Computed values

With HSE06, we obtain for AuBi2GdO6 (space group P2/m) a calculated direct band gap of 2.50 eV and a calculated band gap including spin-orbit coupling of 2.16 eV.
With HSE06, we obtain for NpAg2Rb2Se4 (space group C2/m) a calculated direct band gap of 1.55 eV.
With HSE06, we obtain for Fe2CeF8 (space group Cm) a calculated direct band gap of 1.66 eV.
Calculations on GdPrH2Br4 (space group P-6m2) with r2SCAN+rVV10 (remark: 4f levels left out) yield a calculated direct band gap of 3.27 eV.
With HSE06, we obtain for In2MnCdCl6 (space group R-3) a calculated direct band gap of 3.62 eV.
Calculations on HoHP4O12 (space group P2_1/c) with HSE06 (remark: 4f levels left out) yield a calculated direct band gap of 7.74 eV.
With r2SCAN, we obtain for Rb3Cm(PO4)2 (space group P-3m1) a calculated direct band gap of 4.23 eV.
Calculations on Sn2CaS3 (space group I4/mmm) with HSE06 yield a calculated direct band gap of 0.57 eV, a calculated band gap including spin-orbit coupling of 0.49 eV and a calculated lowest direct energy gap with spin–orbit effects of 0.51 eV.
Calculations on La3Cu3Bi4 (space group I-43d) with HSE06 yield a calculated direct band gap of 0.60 eV, a calculated band gap including spin-orbit coupling of 0.27 eV and a calculated lowest direct energy gap with spin–orbit effects of 0.41 eV.
Calculations on CoKB4O6F3 (space group P2_1/c) with HSE06 yield a calculated direct band gap of 5.09 eV.
With HSE06, we obtain for Tb2NdRb3Se6 (space group C2/m) (remark: 4f levels left out) a calculated direct band gap of 3.14 eV.
With HSE06, we obtain for Ba3GdFe2O9 (space group P3m1) a calculated direct band gap of 0.93 eV.
Calculations on Ag2ZrFr2Po4 (space group C222) with r2SCAN+rVV10 yield a calculated direct band gap of 1.59 eV, a calculated band gap including spin-orbit coupling of 1.21 eV and a calculated lowest direct energy gap with spin–orbit effects of 1.43 eV.
With HSE06, we obtain for C12H11ClN4O2Pd (space group C2/m) a calculated direct band gap of 2.38 eV and a calculated band gap including spin-orbit coupling of 2.37 eV.
Calculations on Cs2ZnPb (space group Cmcm) with HSE06 yield a calculated direct band gap of 0.69 eV, a calculated band gap including spin-orbit coupling of 0.66 eV and a calculated lowest direct energy gap with spin–orbit effects of 0.79 eV.
Calculations on BiAcCs2Se4 (space group P2/m) with HSE06 yield a calculated direct band gap of 2.55 eV, a calculated band gap including spin-orbit coupling of 1.78 eV and a calculated lowest direct energy gap with spin–orbit effects of 2.04 eV.
Experimentally, TlSbSe2 (monoclinic, P21) has a band gap of 0.82 eV (single crystal). With HSE06, we obtain for TlSbSe2 (space group P21/m) a calculated direct band gap of 1.01 eV, a calculated band gap including spin-orbit coupling of 0.87 eV and a calculated lowest direct energy gap with spin–orbit effects of 0.89 eV.
With HSE06, we obtain for TlCsGeF6 (space group P312) a calculated direct band gap of 6.12 eV, a calculated band gap including spin-orbit coupling of 5.66 eV and a calculated lowest direct energy gap with spin–orbit effects of 5.90 eV.
Calculations on C18H17FO2S (space group P-1) with HSE06 yield a calculated direct band gap of 4.31 eV and a calculated band gap including spin-orbit coupling of 4.31 eV.
With HSE06, we obtain for HgPoI (space group C2/m) a calculated direct band gap of 1.02 eV, a calculated band gap including spin-orbit coupling of 0.58 eV and a calculated lowest direct energy gap with spin–orbit effects of 0.81 eV.
With HSE06, we obtain for AgW2O2F9 (space group P2/c) a calculated direct band gap of 4.80 eV, a calculated band gap including spin-orbit coupling of 4.58 eV and a calculated lowest direct energy gap with spin–orbit effects of 4.62 eV.
With HSE06, we obtain for CrFeMnO4 (space group P4_122) a calculated direct band gap of 2.68 eV.
Calculations on Ba2CeTcO6 (space group Fm-3m) with r2SCAN yield a calculated direct band gap of 0.90 eV.
With HSE06, we obtain for LiTl3U2Se6 (space group C2/m) a calculated direct band gap of 1.87 eV.